DFT results

MnCo2Sn in Fm-3m, +3% uniaxial strain along [110], other dimensions held by DFT (r2SCAN) (remark: without LO-TO splitting) -> ω_max(Γ) 248 1/cm